Computed values

Au2InGaS4 (space group No. 82) by optB88-vdW (remark: without LO-TO splitting) → ω_max(Γ) 314 cm-1
BP (space group P63/mmc) by DFT-HSE06 → DOS near EF (about ±0.2 eV) 0.198 states/eV per atom, average Fermi velocity 12.68 10⁵ m/s
NbGaCl6 (space group No. 148) by optB88-vdW → V/N 26.7 A^3/atom
Al4SnO8 (space group No. 12) by DFT (LDA) (remark: doubtful: it includes the strain energy of another functional's geometry) → formation enthalpy -2.97 eV atom⁻¹
HfNi4Al3 (space group P4/mmm) by DFT-PBEsol → DOS near EF (about ±0.2 eV) 0.487 states/eV per atom, Hill-averaged shear modulus GH 68.75 GPa, Young's modulus (Voigt–Reuss–Hill average) 181.8 GPa, stiffness matrix element C11 280.5 GPa, stiffness matrix element C12 77.56 GPa, stiffness matrix element C13 149.4 GPa
CdZn2Ga (space group No. 123) by DFT-PBEsol → formation enthalpy 0.09 eV atom⁻¹
LaIn2Al (space group P4/mmm) by vdW-DF2 (remark: without LO-TO splitting) → ω_max(Γ) 149 cm-1
AgInSiSe4 (space group No. 82) by DFT-PBEsol → V/N 24.8 A^3/atom
BeAg2GeTe4 (space group I-42m), on the lattice of BeAg2SnTe4 by DFT-r2SCAN → mean nearest-neighbour distance 2.628 Å, mean Ge-site bond distance (CN = 4) 2.690 Å
SrC6 (space group No. 166) by DFT-r2SCAN → ρph(300 K) in the ab plane 10.81 micro-ohm cm, phonon-limited electrical resistivity ρc at room temperature 43.89 micro-ohm cm, electron-phonon coupling constant λ 0.651, electron mean free path at room temperature 9.611 nm
K2NaBi (space group P63/mmc), -2% biaxial strain in the (0001) plane by MACE-MPA-0 (machine-learned potential) → V/N 39.8 A^3/atom
quartz-type germanium(IV) oxide, under +6.75% shear between [1-100] and [11-20] by QSGW → calculated direct band gap 7.818 eV; vs experiment: unstrained GeO2 (hexagonal, quartz type, P3121): band gap 6.6 eV
K2Te (space group Fm-3m), +3% uniaxial strain along [001] by SCAN → E(ε) − E(0) 1.680 meV/atom, uniaxial normal stress (compression negative) 0.550 GPa
La2GaAl2Ge (space group No. 187), (0001) in-plane biaxial strain of +0.5% by DFT-r2SCAN → a 4.341 Å, c 8.926 Å, ρ 5.405 g/cc, mean nearest-neighbour distance 2.789 Å, shortest center-to-vertex distance in the Ga coordination polyhedron 2.506 Å, maximum distance from Ga to its first-shell neighbors 2.506 Å
Mg2SnPbPAs3 (space group No. 1) by DFT-PBEsol → lowest zone-centre optic mode frequency (negative when imaginary) 51.34 cm-1
Sc2HfCu (space group No. 123), under uniaxial strain of +0.5% in the [001] direction by DFT-HSE06 → calculated electronic band gap 0.00 eV
SrLaAgSeTe2 (space group No. 63) by BLYP → reciprocal of the direction-averaged inverse hole effective mass 0.519 mₑ
Na2CdPbO4 (space group No. 121) by DFT (LDA) → V/N 16.1 A^3/atom
TiTaWAl (space group No. 99) by DFT-HSE06 → DOS near EF (about ±0.2 eV) 0.394 states/eV per atom, average Fermi velocity 3.544 10⁵ m/s
Hf2Te2Se5S3 (space group P1) by RS-DDH → calculated electronic band gap 1.00 eV
MgCdTeS (space group Cm) by DFT-HSE06 → formation enthalpy -0.99 eV atom⁻¹
CaAgZn2Al (space group No. 44), in the unit cell of SrAgZn2Al by DFT-HSE06 → DOS near EF (about ±0.2 eV) 0.413 states/eV per atom
Mg4VO5 (space group No. 87) by WC (remark: not the ground state; doubtful: it includes the strain energy of another functional's geometry) → formation enthalpy -2.53 eV atom⁻¹
Ga3As2Sb (space group No. 31) by DFT-r2SCAN → formation enthalpy -0.36 eV atom⁻¹
CaZn2S2Te (space group No. 156) by AM05 → V/N 25.9 A^3/atom
ScRh2CuB (space group No. 123) by MS2 (remark: doubtful: it includes the strain energy of another functional's geometry) → formation enthalpy -0.51 eV atom⁻¹
AgBiO2 (space group No. 12) by SevenNet-l3i5 (machine-learned potential) → ω_max(Γ) of the simulation cell 525.2 cm-1
Mg2CdHgZn2Te6 (space group No. 3), (001) plane strained biaxially by +2.4%, remaining dimensions unchanged by DFT-r2SCAN (remark: without LO-TO splitting) → ω_max(Γ) 246 cm-1
ZrSnC2 (space group No. 156) by DFT-PBEsol → stiffness matrix element C33 162.3 GPa, stiffness matrix element C44 46.89 GPa, νH 0.325, polycrystalline longitudinal sound velocity 5.861 km/s, transverse sound velocity vt of the polycrystalline aggregate 2.982 km/s, Debye temperature from elastic wave velocities 395.1 K
SrAg4Sb2 (space group No. 166), under uniaxial strain of +3% in the [11-20] direction, other dimensions fixed by DFT-r2SCAN → mean nearest-neighbour distance 2.907 Å, shortest center-to-vertex distance in the Sr coordination polyhedron 3.393 Å, maximum distance from Sr to its first-shell neighbors 3.824 Å
InSiTe3 (space group P-31m), +0.8% biaxial strain in the (0001) plane by HSE06+D3 → V/N 31.7 A^3/atom
InPS2Se2 (space group No. 5) by DFT-r2SCAN (remark: doubtful) → average lattice thermal conductivity at room temperature 2.468 W/m-K, isotopically pure lattice thermal conductivity κ_pure at room temperature, averaged over x, y and z 2.502 W/m-K